Neutral antisite zinc on the nickel sublattice (next to 8 Fe and 4 Ni) in orthorhombic Fe₂Ni₃Zn (Pmmm, no. 47) (supercell size: 36 atoms, reference: pure elements) was studied in r2SCAN+rVV10 (remark: doubtful: it includes the strain energy of another functional's geometry), where its defect formation energy equals 0.2 eV.
A neutral Ba vacancy (8-fold site) in Ba3SnS5 (I4/mcm) (36-atom cell, from the pure elements) was studied in LDA (remark: doubtful: it includes the strain energy of another functional's geometry), where its defect formation energy equals 6.5 eV.
A neutral Sb vacancy in Al4SbAs3 (P-43m) (32-atom cell, from the pure elements) was studied in PBEsol (remark: doubtful: it includes the strain energy of another functional's geometry), where its defect formation energy equals 3.7 eV.
Within vdW-DF2, a neutral cadmium vacancy defect in tetragonal CdHgI₄ (P-4m2, no. 115) (supercell size: 24 atoms, reference: pure elements) is found to have a defect formation energy of 3.1 eV.
Neutral antisite arsenic on the phosphorus sublattice in monoclinic Al₄AsSb₂P (Pm, no. 6) (supercell size: 32 atoms, reference: pure elements) was studied in r2SCAN, where its defect formation energy equals 0.0 eV.
Within PET-MAD-S 1.6 (machine-learned potential), a neutral platinum vacancy defect in NiAs-type PtSb (P6₃/mmc, no. 194) (32-atom host supercell, Sb-rich regime) is found to have a defect formation energy of -0.2 eV.
A neutral nitrogen vacancy defect in willemite-II Si₃N₄ (28-atom host supercell, N-rich regime) was studied in MACE-MPA-0+D3(BJ) (machine-learned potential), where its defect formation energy equals 4.6 eV.
Within r2SCAN, a neutral carbon vacancy defect in tetragonal TaC (I4/mmm, no. 139) (C-rich chemical potentials, 32 atoms per supercell, biaxial ε∥ = -1.6% in (001)) (remark: doubtful: it includes the strain energy of another functional's geometry) is found to have a defect formation energy of 0.7 eV.
A neutral Pb vacancy in PbGeC2 (P-4m2) (32-atom cell, from the pure elements) was studied in PBEsol, where its defect formation energy equals 4.2 eV.
Within r2SCAN, a neutral magnesium vacancy defect (site 1 of 2) in monoclinic MgZnO₂ (Cm, no. 8) (supercell size: 36 atoms, reference: pure elements) is found to have a defect formation energy of 8.8 eV.
Within MACE-MPA-0 (machine-learned potential), a neutral germanium vacancy defect (site 4 of 5) in trigonal Ge₅Sn (P3m1, no. 156) (24-atom host supercell, Sn-rich regime) is found to have a defect formation energy of 1.8 eV.
Within SevenNet-l3i5 (machine-learned potential), neutral antisite antimony on the tellurium sublattice (site 1 of 4) in monoclinic SnGeSb₄Te₈ (C2/m, no. 12) (supercell size: 42 atoms, reference: pure elements) (remark: doubtful: it includes the strain energy of another functional's geometry) is found to have a defect formation energy of 0.5 eV.
Within PET-OMat-S (machine-learned potential), a neutral Ga vacancy in Ga2InP2As (Cm) (30-atom cell, from the pure elements) is found to have a defect formation energy of 3.6 eV.
A neutral Al-on-Cu antisite in CoCuAl2 (P4/mmm) (32-atom cell, from the pure elements) was studied in r2SCAN (remark: doubtful: it includes the strain energy of another functional's geometry), where its defect formation energy equals 0.9 eV.
Neutral antisite silicon on the germanium sublattice (next to 2 Pb and 2 Si) in tetragonal PbSi₃Ge₄ (P-4m2, no. 115) (supercell size: 32 atoms, reference: pure elements) was studied in PBE (remark: doubtful: it includes the strain energy of another functional's geometry), where its defect formation energy equals 0.1 eV.
Neutral antisite cadmium on the zinc sublattice (site 1 of 2) in trigonal MgCd₃Zn₂O₆ (P3m1, no. 156) (supercell size: 36 atoms, reference: pure elements) was studied in SevenNet-0 (machine-learned potential), where its defect formation energy equals 0.7 eV.